Calculated properties

Crystal & Symmetry & System & Method & Remark & Principal ¹¹⁹Sn hyperfine coupling constant of smallest magnitude [MHz] & Principal ¹¹⁹Sn hyperfine coupling constant of intermediate magnitude [MHz] & Largest-magnitude ¹¹⁹Sn A-tensor principal component [MHz] \\
\hline
rutile O$_{2}$Sn & P4$_{2}$/mnm, #136 & Cr$_{\mathrm{Sn}}$, charge +1, spin 1/2, about D2h symmetry, nucleus: Sn with 6 O at 2.04 to 2.12 Å, 3.17 Å from the atom with the most spin, mean of 2 alike & hybrid DFT (HSE06) & the ground state is unsure; the isotropic part lacks core polarization & -359 & -361 & -393 \\
α-quartz O$_{2}$Si & P3$_{2}$21, #154 & Sn$_{\mathrm{Si}}$-Mg$_{\mathrm{Si}}$ associate, charge -1, spin 1/2, about C1 symmetry, nucleus: Sn with 4 O at 1.90 to 1.93 Å, part of the defect, 1.93 Å from the atom with the most spin & hybrid DFT (HSE06) & HSE06, which gave the structure, may spread the hole too far; the isotropic part lacks core polarization & 438 & 462 & 482 \\